Simulation summary

Q: What does AM05 give for 2H-YCuO2 (space group P63/mmc) (+3.6% shear strain between [11-20] and [1-100])?
A: The strain energy is 3.641 meV/atom and the stress in shear is 2.117 GPa.

Q: What does PET-OMAD-S (machine-learned potential) give for Sc4PdNi2Cu (space group R-3m) (+4.5% shear strain between [0001] and [1-100])?
A: The strain energy is 4.017 meV/atom and the stress in shear is 1.796 GPa.

Q: What does HISS give for Ga3AuSc2 (space group P3m1, trigonal)?
A: The computed band gap is 0.0 eV.

Q: What does PET-OMat-S (machine-learned potential) give for Ta2S5 (space group C2/c, monoclinic)?
A: The volume is 24 Å3/atom.

Task: estimate the HSE06 result for W2HfN2 (space group Immm, orthorhombic).
Answer: computed band gap 0.0 eV

Task: estimate the AM05 result for ilmenite-type MgGeO3 (space group R-3).
Answer: formation energy -2.2 eV/atom
Experiment gives MgGeO3 (phase not stated) a formation enthalpy of -1208.3 kJ/mol (298 K).

Task: estimate the r2SCAN result for Mo2Nb (space group Cmmm, orthorhombic).
Answer: volume 16 Å3/atom

Q: What does r2SCAN give for SnCs2BrCl3I2 (space group Fmm2, orthorhombic) (+1% biaxial strain in the (100) plane)?
A: The volume is 38 Å3/atom.